crystal  system  theory  remark  result
a-Si₃N₄ with an areal density of 4.3 per nm² for NH₂ and 4.3 per nm² for NH  reaction N-H* + Ru(PhEt)(Et-chd) → N-Ru(Et-chd)(PhEt·H)* (Ru(PhEt)(Et-chd) = (1-ethyl-1,4-cyclohexadiene)(ethylbenzene)ruthenium) at a full inhibitor layer of acetic acid (bound by AcOH + NH2* → C2H3O2* + NH3; 4.3 per nm²), at a gas pressure of 10 Pa, in a 1.16 nm² simulation cell  transition-state theory on HSE06-D3(BJ)//r²SCAN+rVV10  not checked against measurements; crowded by its periodic images; its edge-sharing tetrahedra may be unusually reactive; one patch of a glass that a learned potential made; the slab has a lower form; with estimated vibrations  log10 of the rate constant of the reaction from the adsorbed state in s⁻¹ (250 °C) -20.7
clean tungsten (110) surface  reaction Ru(EtCp)2 → Ru(EtCp)* + EtCp* (Ru(EtCp)2 = bis(ethylcyclopentadienyl)ruthenium) at a full inhibitor layer of trimethoxy(propyl)silane (bound by Si(nPr)(OMe)3 → SiC5H13O2* + CH2O* + ½ H2; 2.0 per nm²), at a gas pressure of 10 Pa, in a 1.48 nm² simulation cell  transition-state theory on rev-vdW-DF2//r²SCAN+rVV10  not checked against measurements; a structure isn't fully relaxed; from a constrained structure, not a true saddle; includes a rearrangement of the surface; the inhibitors move aside, over an unknown barrier; with estimated vibrations  log10 of the rate constant of the reaction from the adsorbed state in s⁻¹ (250 °C) -26.9
amorphous HfO₂ film surface with an areal OH density of 6.7/nm²  reaction O-H* + Hf(NMe2)4 → O-Hf(NMe2)3* + HNMe2 (Hf(NMe2)4 = tetrakis(dimethylamido)hafnium) at a full inhibitor layer of hexanethiol (bound by HexSH + OH* → C6H13S* + H2O; 4.2 per nm²), less one molecule per cell,, at a gas pressure of 10 Pa, in a 1.19 nm² simulation cell  transition-state theory on HSE06-D3(BJ)//r²SCAN+rVV10  not checked against measurements; an unconfirmed saddle; one patch of a glass that a learned potential made; with estimated vibrations  log10 of the rate constant of the reaction from the adsorbed state in s⁻¹ (250 °C) -1.7
clean copper (111) surface  reaction MoCl5 → MoCl5* (between the inhibitors) at a full inhibitor layer of butanethiol (bound by BuSH → C4H9S* + ½ H2; 6.1 per nm²), less one molecule per cell,, at a gas pressure of 10 Pa, in a 1.48 nm² simulation cell  transition-state theory on rev-vdW-DF2//r²SCAN+rVV10  not checked against measurements; each molecule is taken to wait as the bound ion; from a constrained structure, not a true saddle; the adsorbed precursor is ionized, so this holds only at about one per cell; the top may be a constrained point on the way into the layer; with estimated vibrations  log10 of the rate constant of the reaction from the adsorbed state in s⁻¹ (400 °C) 7.4
amorphous Al₂O₃ film surface with an areal OH density of 7.2/nm²  reaction O-H* + MoCl5 → O-MoCl4* + HCl at a full inhibitor layer of butanoic acid (bound by nPrCOOH + OH* → C4H7O2* + H2O; 4.5 per nm²), at a gas pressure of 10 Pa, in a 1.11 nm² simulation cell  transition-state theory on HSE06-D3(BJ)//r²SCAN+rVV10  not checked against measurements; from a constrained structure, not a true saddle; one patch of a glass that a learned potential made; the slab has a lower form; with estimated vibrations  log10 of the rate constant of the reaction from the adsorbed state in s⁻¹ (400 °C) -16.7
Cu₂O(100) with 5.6 bridging OH per 100 Å² (model for the native oxide on copper)  reaction Mo(MeCp)(CO)2(NO) → Mo(CO)2(NO)* + MeCp* (Mo(MeCp)(CO)2(NO) = dicarbonyl(methylcyclopentadienyl)(nitrosyl)molybdenum), at a gas pressure of 10 Pa, in a 1.43 nm² simulation cell  transition-state theory on optB88-vdW//r²SCAN+rVV10  r2SCAN+rVV10 missed its lab check on sticking probabilities; with estimated vibrations  log10 of the rate constant of the reaction from the adsorbed state in s⁻¹ (250 °C) -4.7
amorphous SiO2 with 4.1 OH per nm²  reaction Ru(PhEt)(Et-chd) → Ru(PhEt)* + Et-chd (Ru(PhEt)(Et-chd) = (1-ethyl-1,4-cyclohexadiene)(ethylbenzene)ruthenium) at a full inhibitor layer of (dimethylamino)trimethylsilane (bound by SiMe3(NMe2) + H* → SiC3H9* + C2H7N; 2.8 per nm²), less one molecule per cell,, 1.45 nm² cell, gas at 10 Pa  transition-state theory on optB88-vdW//r²SCAN+rVV10  not checked against measurements; from a constrained structure, not a true saddle; one patch of a glass that a learned potential made; the constraint may raise the top; the slab has a lower form; the top is only rough; with estimated vibrations  log10 of the rate constant of the reaction from the adsorbed state in s⁻¹ (250 °C) -16.3
TiN (100), bare  reaction [C2H6N]* + Mo(PhEt)2 → [C2H6N]Mo(PhEt)* + PhEt (Mo(PhEt)2 = bis(ethylbenzene)molybdenum) at a full inhibitor layer of bis(dimethylamino)dimethylsilane (bound by SiMe2(NMe2)2 → SiC4H12N* + C2H6N*; 1.1 per nm²), less one molecule per cell,, at a gas pressure of 10 Pa, in a 1.78 nm² simulation cell  transition-state theory on optB88-vdW//r²SCAN+rVV10  not checked against measurements; from a constrained structure, not a true saddle; its electronic state is in doubt; the true top may be higher; with estimated vibrations  log10 of the rate constant of the reaction from the adsorbed state in s⁻¹ (250 °C) -8.2
clean molybdenum (110) surface  reaction Ru(tmm)(CO)3 → Ru(tmm)(CO)2* + CO* (Ru(tmm)(CO)3 = tricarbonyl(trimethylenemethane)ruthenium) at a full inhibitor layer of butylphosphonic acid (bound by BuPO3H2 → PC4H10O3* + ½ H2; 5.9 per nm²), less one molecule per cell,, at a gas pressure of 10 Pa, in a 1.54 nm² simulation cell  transition-state theory on optB88-vdW//r²SCAN+rVV10  not checked against measurements; a structure isn't fully relaxed; from a constrained structure, not a true saddle; the inhibitors move aside, over an unknown barrier; the reference layer relaxed to a lower form; with estimated vibrations  log10 of the rate constant of the reaction from the adsorbed state in s⁻¹ (250 °C) -56.0
amorphous TiO2 with 4.1 OH per nm²  reaction O-H* + MoCl5 → O-MoCl4* + HCl at a full inhibitor layer of butanethiol (bound by BuSH + OH* → C4H9S* + H2O; 2.7 per nm²), less one molecule per cell,, 1.46 nm² cell, gas at 10 Pa  transition-state theory on optB88-vdW//r²SCAN+rVV10  not checked against measurements; from a constrained structure, not a true saddle; one patch of a glass that a learned potential made; the true top may be higher; with estimated vibrations  log10 of the rate constant of the reaction from the adsorbed state in s⁻¹ (400 °C) 2.6
amorphous Ta₂O₅ film surface with an areal OH density of 4.7/nm²  reaction HfCp2Cl2 → HfC10H10Cl* + Cl* (HfCp2Cl2 = dichlorobis(cyclopentadienyl)hafnium), at a gas pressure of 10 Pa, in a 1.27 nm² simulation cell  transition-state theory on optB88-vdW//r²SCAN+rVV10  r2SCAN+rVV10 missed its lab check on sticking probabilities; one patch of a glass that a learned potential made; the slab has a lower form; with estimated vibrations  log10 of the rate constant of the reaction from the adsorbed state in s⁻¹ (250 °C) 5.2
clean ruthenium (0001) surface  reaction [C5H9O2]* + HfCl4 → Cl* + [C5H9O2]HfCl3* at a full inhibitor layer of pivalic acid (bound by tBuCOOH → C5H9O2* + ½ H2; 3.8 per nm²), at a gas pressure of 10 Pa, in a 1.57 nm² simulation cell  transition-state theory on optB88-vdW//r²SCAN+rVV10  not checked against measurements; from a constrained structure, not a true saddle; the top may be a constrained point on the way into the layer; with estimated vibrations  log10 of the rate constant of the reaction from the adsorbed state in s⁻¹ (250 °C) 1.7
Si(100)-(2×1) with Cl-Si-Si-Cl surface dimers (one Cl per dimer atom)  reaction SiH3Cl → SiH3* + Cl* (opening one of the surface's Si-Si bonds), at a gas pressure of 10 Pa, in a 1.18 nm² simulation cell  transition-state theory on ωB97M-V//r²SCAN+rVV10  r2SCAN+rVV10 missed its lab check on sticking probabilities; with estimated vibrations  log10 of the rate constant of the reaction from the adsorbed state in s⁻¹ (250 °C) -17.6